First-principles data

rev-vdW-DF2 gives Hf(MeCp)2Me(OMe) adsorbed on TiN(111), with a full layer of O in the places of the next N (molecular adsorption, coverage 0.68 nm⁻²) (remark: an idealized termination; a bond of the surface opens) a length of the shortest adsorbate-to-surface O-Ti bond of 1.95 Å.

r2SCAN+rVV10 gives BuPO3H2 adsorbed on hydroxylated anatase TiO2(001), with 4.7 terminal OH per nm² (coverage 0.78 per nm², intact) (remark: the real surface's reconstruction is left out) a length of the shortest adsorbate-to-surface O-Ti bond of 1.93 Å, a shortest O-H···O hydrogen bond length, from the adsorbate's H to the acceptor of 1.39 Å, a largest Δd(O-H) on adsorption of 0.107 Å, a largest Δd(P-O) on adsorption of -0.066 Å and a maximum change in C–C bond length upon adsorption of 0.011 Å.

rev-vdW-DF2 gives acetylacetone (enol) adsorbed on bare C54-TiSi2(001) (coverage 0.64 per nm², intact) (remark: the thin slab distorts; the surface is metastable, as it has a lower form) a length of the shortest adsorbate-to-surface O-Ti bond of 1.87 Å.